| crystal | symmetry | case | functional | result |
|---|---|---|---|---|
| Ge<sub>2</sub>SnS<sub>3</sub> | #164 | - | DFT (PBEsol) | volume 20 Å³/atom |
| CsNaBi2Ti4O12 | Amm2 | -1.5% biaxial strain in the (001) plane, other dimensions held | DFT (PBEsol) | energy relative to the unstrained cell 5.082 meV/atom; mean in-plane stress, positive in tension -3.675 GPa |
| ZrNbCAs | #164 | +1.2% biaxial strain in the (10-10) plane | PET-OMAD-S (machine-learned potential) | energy relative to the unstrained cell 4.663 meV/atom; mean in-plane stress, positive in tension 4.056 GPa |
| SrO<sub>6</sub>Br<sub>2</sub> | #15 | - | r2SCAN meta-GGA | transverse speed of sound in a polycrystal 2.216 km/s; elastic Debye temperature 288.0 K |
| Mg<sub>3</sub>Pd<sub>4</sub>Hg<sub>2</sub> | #164 | - | HSEsol | volume 16 Å³/atom |
| V<sub>2</sub>S<sub>3</sub>Se | #156 | on the lattice of Cr2S3Se | vdW-DF-cx | density of states within about 0.2 eV of the Fermi level 0.746 states/eV per atom; spin polarisation near the Fermi level -5.04 %; largest spin moment on one atom 0.567 μB |
| Al4B2P5Sb | P3m1 | - | PET-OMat-S (machine-learned potential) | volume 19 Å³/atom |
| Y<sub>2</sub>ScGaO<sub>6</sub> | #148 | - | SevenNet-l3i5+D3(BJ) (machine-learned potential) | energy of formation -3.1 eV/atom |